monoclinic HfO2 in P21/c, Ti on Hf's site next to interstitial Li, net spin 1 μB at charge 0 and 2 μB at charge -1
functional: DD-r2SCAN
acceptor ionization energy (0/-): 5.26 eV
(0/-) CTL below the CBM: 1.32 eV

adsorbate-free Co(0001), etch step SF6(g) → F (on 3 Co) + SF5 (on 2 Co), where the SF5 is held only through its F, with no bond from its S to the surface (SF6 breaking its S-F bond), simulation cell with a 0.84 nm² cross-section parallel to the surface
functional: r2SCAN+rVV10
F-S separation at the saddle point (bond broken in the reaction): 1.72 Å
minimum possible magnitude of the TS imaginary frequency: 402 cm-1

the reactant complex of the gas-phase ligand exchange Nb(CH3)3Cl2 + Zn(C2H5)2 → Nb(C2H5)(CH3)2Cl2 + Zn(C2H5)(CH3), singlet
functional: ωB97X-D3(BJ)
Zn–C distance (bond formed in the reaction): 3.26 Å
Mayer bond order (MBO) of the Zn–C bond created during the reaction: 0.03

amorphous In-Zn oxide (In:Zn = 1:5), O atom (bonded to 1 In and 3 Zn; 3.82 Å from the defect) at interstitial H (charge -1; as a hydroxyl; nearest metals Zn at 2.4 Å, Zn at 2.4 Å, In at 2.6 Å, Zn at 2.7 Å and In at 2.9 Å)
functional: HSE06 on r2SCAN geometries
remark: such values missed their lab check; a learned potential made the glass; it may ionize in a larger cell; metals trap two of the electrons, and in HSE06 such forms are almost never as stable as charge +1
C_Q(¹⁷O): -2.22 MHz

zinc-blende SiGe, S-for-Si substitution, an ordered alloy, charge +1, spin 1/2, about Td symmetry, nucleus: Si with 4 Ge at 2.39 to 2.41 Å, 2.39 Å from the atom with the most spin, mean of 12 alike
functional: HSE
remark: the isotropic part lacks core polarization
isotropic hyperfine interaction with the ²⁹Si nucleus: 4.00 MHz
axial component b of the ²⁹Si hyperfine tensor (A∥ = a + 2b): 0.24 MHz

a-Al2O3/a-InGaZnO4 stack, O vacancy with added N (charge +5; 1.9 Å into the amorphous InGaZnO4 from the interface; nearest its centre are N at 0.0 Å, O at 1.2 Å and O at 1.3 Å) in a stack
functional: PBEsol on HSE06 geometries
remark: atoms' shifts narrowly missed their lab check; one small model of the interface; includes a wider rearrangement of the stack; an unsure alignment; atoms move off their sites; the passivant doesn't stay bonded at the defect
defect-induced Zn 2p BE shift in the initial-state approximation (one atom, 2.9 Å from the defect center): 1.32 eV
defect-induced Ga 2p BE shift in the initial-state approximation (one atom, 3.2 Å from the defect center): 0.72 eV
defect-induced O 1s BE shift in the initial-state approximation (one atom, 3.2 Å from the defect center): 0.46 eV
defect-induced In 3d BE shift in the initial-state approximation (one atom, 3.3 Å from the defect center): 0.99 eV
defect-induced O 1s BE shift in the initial-state approximation (one atom, 3.3 Å from the defect center): 0.64 eV
defect-induced O 1s BE shift in the initial-state approximation (one atom, 3.4 Å from the defect center): 0.66 eV

Ga-Zn-O in the amorphous phase (Ga:Zn at. ratio 1:5), Zn atom (bonded to 3 O and 1 H; to 4 O without the defect; 1.90 Å from the defect) at an O vacancy holding one H (charge +1; as H on metal; the missing O was bonded to 1 Ga and 3 Zn; nearest metals Zn at 1.7 Å, Zn at 2.1 Å, Zn at 2.2 Å, Ga at 3.0 Å and Zn at 3.4 Å)
functional: r²SCAN
remark: such values missed their lab check; a learned potential made the glass
⁶⁷Zn quadrupole coupling constant (C_Q): 33.3 MHz
asymmetry ηQ of the quadrupole coupling tensor: 0.80

single Mn adatom at an A step (with a square microfacet) of Mg(0001)
functional: GGA-PBEsol
remark: the adatom is metastable, as it's lower once it enters or rearranges the surface
E(step foot) − E(terrace): -0.892 eV

gas-phase conversion of the N,N'-dimethylacetamidinate complex Ir(Me-amd)(CO)2 to IrH(Me-amd)I(CO)2 by oxidative addition of HI, Me-amd: N,N'-dimethylacetamidinate
functional: PBE0-D3(BJ)//ωB97X-D3(BJ)
remark: the same calculation in ωB97M-V missed its lab check on activation energies
activation enthalpy at 298 K relative to the separated reactants on the singlet surface: -19.6 kJ/mol

Ga2O3 in the amorphous phase, Ga atom (bonded to 4 O; 3.57 Å from the defect) at interstitial H (charge -1; as a hydroxyl; nearest metals Ga at 2.4 Å, Ga at 2.5 Å, Ga at 2.7 Å, Ga at 3.3 Å and Ga at 3.3 Å)
functional: LAK on r2SCAN geometries
remark: such values missed their lab check; a learned potential made the glass; metals trap two of the electrons; includes a lasting rearrangement of the glass
C_Q(⁷¹Ga): -13.4 MHz

regular O site near the HfO2/Si(001) interface, 0.0 Å into the Si from interface 1, the upper (001) face of Si against HfO2, total charge +1, reaction: H in a bond of the channel → H on the interface's O
functional: HSE06 + transition-state theory with a kT/h prefactor
remark: one path at one site in one model; an end point may not be fully relaxed; the path dips below its start; not checked against measurements
log10 of the ZPE-corrected forward rate constant in s⁻¹ at 125 °C: -7.4
log10 of the ZPE-corrected forward rate constant in s⁻¹ at 400 °C: 1.1

m-ZrO2, C-Cl pair (C_O–Cl_O), charge 0, spin 1/2, on the O site with 4 Zr at a mean 2.21 Å and the O site with 3 Zr at a mean 2.09 Å, about C1 symmetry, nucleus: Cl with 3 Zr at 2.43 to 2.58 Å, 1 C at 2.49 Å and 3 O at 2.67 to 2.78 Å, part of the defect, 2.49 Å from the atom with the most spin
functional: PBEsol on HSE06 geometries
remark: this charge is never the stable one
³⁵Cl nuclear quadrupole coupling constant e²qQ/h: 13.7 MHz
local spin population from Voronoi analysis: 0.107 electrons

planar-constrained hexagonal h-Zn0.67Mg0.33O doped with In on 8.33% of cation sites and charge-balanced by 4.17% cation vacancies, stress-free, Zn26Mg16In4O48 SQS supercell, one configuration
functional: HSE06 on r2SCAN+rVV10 geometries
remark: not checked against measurements
VBO vs. wurtzite phase, anion-site alignment: 0.05 eV
conduction-band offset relative to the wurtzite phase, aligned at the anions: 0.09 eV

amorphous InGaZnO4, Ga atom (bonded to 4 O; 2.04 Å from the defect) at an O vacancy (charge +2; the missing O was bonded to 1 In, 1 Ga and 2 Zn; nearest metals Zn at 1.9 Å, Ga at 2.0 Å, Zn at 2.4 Å, In at 2.5 Å and Ga at 3.2 Å)
functional: r²SCAN
remark: such values missed their lab check; a learned potential made the glass
C_Q(⁷¹Ga): 30.8 MHz
asymmetry ηQ of the quadrupole coupling tensor: 0.29

dicobalt hexacarbonyl tert-butylacetylene adsorbed on Ge(100)-(2×1), with one Cl on each dimer atom, intact molecule, surface coverage 0.78 nm^-2
functional: rev-vdW-DF2//r2SCAN+rVV10
remark: not checked against measurements
ΔE_ads (negative means binding): -0.54 eV

CH2CHCH2 on Si-precovered (13.4 nm⁻²) Ni-terminated δ-Ni2Si(100), b<a<c, 1.05 nm² of surface per periodic cell
functional: r2SCAN+rVV10//rev-vdW-DF2
remark: the same calculation in rev-vdW-DF2 missed its lab check on clean surfaces
formation energy w.r.t. CH4(g) + H2(g): 1.69 eV
change in adsorption energy relative to the clean surface (positive = weaker binding): -0.48 eV